First-principles data

crystal, symmetry, method, result
Sr₂Zn₄Ga₃Si, No. 115, r2SCAN meta-GGA, absorptive part of the interband relative permittivity at 3 eV 16; absorptive part of the interband relative permittivity at 5 eV 5.5
SrZn3, Pnma, r2SCAN meta-GGA, absorptive part of the interband relative permittivity at 0.5 eV 97; absorptive part of the interband relative permittivity at 0.75 eV 63; absorptive part of the interband relative permittivity at 1 eV 49; absorptive part of the interband relative permittivity at 1.25 eV 38; absorptive part of the interband relative permittivity at 1.5 eV 22; absorptive part of the interband relative permittivity at 2 eV 13
La₂MgIr₄Sb₃, No. 115, r2SCAN meta-GGA, absorptive part of the interband relative permittivity at 0.5 eV 43; absorptive part of the interband relative permittivity at 0.75 eV 34; absorptive part of the interband relative permittivity at 1 eV 27; absorptive part of the interband relative permittivity at 1.25 eV 20; absorptive part of the interband relative permittivity at 1.5 eV 16; absorptive part of the interband relative permittivity at 2 eV 16
Sc₈Ru₂Pd, No. 44, r2SCAN meta-GGA, absorptive part of the interband relative permittivity at 0.5 eV 48; absorptive part of the interband relative permittivity at 0.75 eV 24; absorptive part of the interband relative permittivity at 1 eV 17; absorptive part of the interband relative permittivity at 1.25 eV 24; absorptive part of the interband relative permittivity at 1.5 eV 26; absorptive part of the interband relative permittivity at 2 eV 19
Ca₂Ni₃PdP₄, No. 115, r2SCAN meta-GGA, absorptive part of the interband relative permittivity at 3 eV 7.0; absorptive part of the interband relative permittivity at 5 eV 7.6
YRhCu₄, No. 65, r2SCAN meta-GGA, absorptive part of the interband relative permittivity at 0.5 eV 100; absorptive part of the interband relative permittivity at 0.75 eV 42; absorptive part of the interband relative permittivity at 1 eV 31; absorptive part of the interband relative permittivity at 1.25 eV 35; absorptive part of the interband relative permittivity at 1.5 eV 34; absorptive part of the interband relative permittivity at 2 eV 26
TiNbC, P3m1, r2SCAN meta-GGA, absorptive part of the interband relative permittivity at 0.5 eV 38; absorptive part of the interband relative permittivity at 0.75 eV 38; absorptive part of the interband relative permittivity at 1 eV 34; absorptive part of the interband relative permittivity at 1.25 eV 28; absorptive part of the interband relative permittivity at 1.5 eV 21; absorptive part of the interband relative permittivity at 2 eV 21
Sr₅Ir₆O₁₈, No. 204, r2SCAN meta-GGA, absorptive part of the interband relative permittivity at 0.5 eV 34; absorptive part of the interband relative permittivity at 0.75 eV 14; absorptive part of the interband relative permittivity at 1 eV 6.8; absorptive part of the interband relative permittivity at 1.25 eV 3.7; absorptive part of the interband relative permittivity at 1.5 eV 2.8; absorptive part of the interband relative permittivity at 2 eV 0.82